Simulation summary

Task: estimate the r2SCAN result for YCu2Sn2 in P4/nmm, no. 129.
Answer: wavelength of the dip in R(λ) 740 nm and R_min at the reflectivity dip 52 %

Task: estimate the r2SCAN result for CaLa2Al9 in R-3m, no. 166.
Answer: wavelength of the dip in R(λ) 480 nm and R_min at the reflectivity dip 64 %

Task: estimate the r2SCAN result for Sc2GeTe in R3m.
Answer: wavelength of the dip in R(λ) 660 nm and R_min at the reflectivity dip 39 %

Q: What does r2SCAN+rVV10 give for vanadium diselenide (VSe2) in R-3m, no. 166?
A: The wavelength of the dip in R(λ) is 460 nm and the R_min at the reflectivity dip is 30 %.

Q: What does r2SCAN give for SrAgIn3 in Cmcm, no. 63?
A: The wavelength of the dip in R(λ) is 530 nm and the R_min at the reflectivity dip is 55 %.

Q: What does r2SCAN give for Hf5NbRu4 in P4/mmm, no. 123?
A: The wavelength of the dip in R(λ) is 430 nm and the R_min at the reflectivity dip is 45 %.

Q: What does r2SCAN give for MgAgGa3 in P21/m, no. 11?
A: The wavelength of the dip in R(λ) is 580 nm and the R_min at the reflectivity dip is 74 %.

Q: What does r2SCAN give for ScAg3Zn4 in P4/mmm, no. 123?
A: The wavelength of the dip in R(λ) is 480 nm and the R_min at the reflectivity dip is 49 %.

Q: What does r2SCAN give for ZrNi4Ag in F-43m, no. 216?
A: The wavelength of the dip in R(λ) is 420 nm and the R_min at the reflectivity dip is 48 %.

Task: estimate the r2SCAN result for YPt2Ga2 in I4/mmm, no. 139.
Answer: wavelength of the dip in R(λ) 470 nm and R_min at the reflectivity dip 33 %

Q: What does r2SCAN give for Ni2AuZn4 in I4/mmm, no. 139?
A: The wavelength of the dip in R(λ) is 480 nm and the R_min at the reflectivity dip is 50 %.

Q: What does r2SCAN give for TiRh4Zn3 in I4/mmm, no. 139?
A: The wavelength of the dip in R(λ) is 690 nm and the R_min at the reflectivity dip is 53 %.

Q: What does r2SCAN give for LaRh4Bi in F-43m, no. 216?
A: The wavelength of the dip in R(λ) is 400 nm and the R_min at the reflectivity dip is 48 %.

Task: estimate the r2SCAN result for Ba3Zn4In2 in C2/m, no. 12.
Answer: wavelength of the dip in R(λ) 410 nm and R_min at the reflectivity dip 42 %

Task: estimate the r2SCAN result for ordered La3Sn0.5Ge0.5 in P4/mmm, no. 123.
Answer: wavelength of the dip in R(λ) 460 nm and R_min at the reflectivity dip 53 %

Q: What does r2SCAN give for ordered Hf3In0.5Ga0.5 in P4/mmm, no. 123?
A: The wavelength of the dip in R(λ) is 720 nm and the R_min at the reflectivity dip is 60 %.